DFT results

Task: estimate the r2SCAN+rVV10 result for the reaction O-WCl3(OH)* + H2O → O-WCl2(OH)2* + HCl (co-reactant's ligand exchange; following O-H* + WCl5 → O-WCl4* + HCl and then O-WCl4* + H2O → O-WCl3(OH)* + HCl; the grafted W is bonded to one O and one OH of the surface) on hydroxylated α-cristobalite SiO2(101) with 4.9 single silanols per nm² (cell cross-section 1.63 nm² parallel to the surface) (remark: this method missed its lab check on barriers; a higher saddle may lie on the way; a lower path may exist).
Answer: activation barrier (from the adsorbed state) 1.11 eV, transition-state energy (relative to the separated reactants) -0.11 eV, reverse barrier (from the adsorbed products) 0.09 eV and overall barrier (largest rise from any state to a later one, desorption included) 1.44 eV